{"formula": "C", "case": "substitutional P dopant in a sheet, 1 out of 32", "xc": "HSE06", "valence band maximum below the vacuum level [eV]": 4.90}
{"formula": "theta-NTa (11-20) surface", "case": "13.3 Å thick film", "xc": "r²SCAN+SOC", "electronic density of states near the Fermi level (within about 0.2 eV) [states/eV per atom]": 0.340}